DFT results

With r2SCAN+rVV10, we obtain for free-standing monolayer 1H-MoS2 with a 21.8°, Mo-Mo-bonded 5-7 tilt boundary and one adsorbed Ta atom (landing site, 120 atoms in the sheet supercell) (remark: the cell has a second, opposite boundary) an energy of the highest occupied state referenced to the atom-side vacuum level of -5.37 eV and an E_LUMO − E_vac (atom side) of -5.07 eV.

With r2SCAN+rVV10, we obtain for one Cr atom on a substrate-free 1T-HfSe2 single layer with an isolated Se vacancy in the upper atomic plane of Se (adsorbed from above, 47-atom sheet supercell) an energy of the highest occupied state referenced to the atom-side vacuum level of -4.81 eV and an E_LUMO − E_vac (atom side) of -4.71 eV.

Calculations on one Ir atom on free-standing pristine monolayer h-BN, at 4% biaxial tension (landing site, 72 atoms in the sheet supercell) with HSE06+rVV10 on r2SCAN+rVV10 geometries yield an energy of the highest occupied state referenced to the atom-side vacuum level of -5.49 eV and an E_LUMO − E_vac (atom side) of -3.24 eV.

Calculations on one Sn atom on free-standing monolayer h-BN with a 21.8° tilt boundary of pentagons and heptagons, with N-N bonds (where it lands from above, in a periodic sheet of 96 atoms) with HSE06+rVV10 on r2SCAN+rVV10 geometries (remark: the cell has a second, opposite boundary) yield an energy of the highest occupied state referenced to the atom-side vacuum level of -5.83 eV and an E_LUMO − E_vac (atom side) of -2.82 eV.

With r2SCAN+rVV10, we obtain for Ta single atom on defective free-standing 1H-WSe2 monolayer with a seven-atom vacancy (1 W + its 6 Se neighbours) (landing site, 74 atoms in the sheet supercell) an energy of the highest occupied state referenced to the atom-side vacuum level of -5.19 eV and an E_LUMO − E_vac (atom side) of -5.10 eV.

Calculations on one Re adatom on free-standing monolayer h-BN with a tetravacancy (one N and its three neighbours removed) with O substituted at all 6 rim sites (landing site, 68 atoms in the sheet supercell) with r2SCAN+rVV10 yield an energy of the highest occupied state referenced to the atom-side vacuum level of -4.06 eV and an E_LUMO − E_vac (atom side) of -2.28 eV.

With HSE06+rVV10 on r2SCAN+rVV10 geometries, we obtain for one Zr atom on free-standing monolayer h-BN with a single B vacancy (where it lands, in a periodic sheet of 71 atoms) an energy of the highest occupied state referenced to the atom-side vacuum level of -3.65 eV and an E_LUMO − E_vac (atom side) of -1.87 eV.

Calculations on Cd adatom on a free-standing 1H-WSe2 monolayer containing a single top-layer Se vacancy (adsorbed from above, 80-atom sheet supercell) with HSE06+rVV10 on r2SCAN+rVV10 geometries yield an energy of the highest occupied state referenced to the atom-side vacuum level of -4.98 eV and an E_LUMO − E_vac (atom side) of -3.89 eV.

Calculations on Ca (single atom) / free-standing pristine 1L GaSe (landing site, 64 atoms in the sheet supercell) with HSE06+rVV10 on r2SCAN+rVV10 geometries yield an energy of the highest occupied state referenced to the atom-side vacuum level of -4.63 eV and an E_LUMO − E_vac (atom side) of -2.65 eV.

With r2SCAN+rVV10, we obtain for lone gallium atom on a free-standing one-layer 1T-HfS2 membrane with two S vacancies, one in each face and as near each other as possible (landing site, 46 atoms in the sheet supercell) (remark: the spin state depends on the k-mesh) an energy of the highest occupied state referenced to the atom-side vacuum level of -4.95 eV and an E_LUMO − E_vac (atom side) of -4.84 eV.

With HSE06+rVV10 on r2SCAN+rVV10 geometries, we obtain for single Sb atom on freestanding monolayer 1H-WSe2 with an O_Se substitutional defect in the upper face (adsorbed from above, 81-atom sheet supercell) an energy of the highest occupied state referenced to the atom-side vacuum level of -5.63 eV and an E_LUMO − E_vac (atom side) of -3.60 eV.

Calculations on one Al atom on a perfect, vacancy-free 1H-MoSe2 ML sheet (freestanding) (landing site, 81 atoms in the sheet supercell) with r2SCAN+rVV10 (remark: the spin state depends on the k-mesh) yield an energy of the highest occupied state referenced to the atom-side vacuum level of -3.98 eV and an E_LUMO − E_vac (atom side) of -3.88 eV.